Calculated properties

Formula & System & Method & Remark & Mean optical permittivity \\
\hline
Mn-doped monoclinic HfO$_{2}$ (P21/c) with Mn on 9.38% of cation sites and charge-compensating vacancies on 4.69% of O sites & fully relaxed, single Hf$_{29}$Mn$_{3}$O$_{61}$ SQS & LDA & not checked against measurements & 5.04 \\
monoclinic (P21/c) HfO2 with Co on 9.38% of the cation sites and compensating vacancies on 4.69% of the O sites & stress-free, one quasi-random Hf29Co3O61 cell & GGA-PBEsol & not checked against measurements & 5.02 \\
HfO$_{2}$ in the tetragonal P42/nmc phase with 6.25% titanium substitution on the cation sublattice & on a (111) polar-phase template at -1% epitaxial strain, in its own energetically favored orientation, one Hf$_{30}$Ti$_{2}$O$_{64}$ quasirandom configuration & LDA & not checked against measurements; the tetragonal cell is distorted, and is tetragonal only on average & 5.25 \\
P42/nmc Hf$_{0.5}$Zr$_{0.5}$O$_{2}$ containing 6.25 cation% Si and non-compensating O vacancies on 3.12% of the O sublattice & fully relaxed, single Hf$_{15}$Zr$_{15}$Si$_{2}$O$_{62}$ SQS & r²SCAN+rVV10 & not checked against measurements; the tetragonal cell is distorted, and is tetragonal only on average & 5.15 \\